DFT results

## N solute at the fcc Rh Σ3 (112)[11̄0] STGB, number of solute atoms per unit GB area = 1.41 nm⁻²
DFT (PBEsol) results
remark: the same calculation in r2SCAN missed its lab check
strongest-binding-site segregation energy, relative to the most stable site in bulk Rh (negative if bound): -0.74 eV